First-principles data

* CoLa₄ (space group I4₁/amd): r2SCAN+rVV10 net magnetization 0.0 μB/atom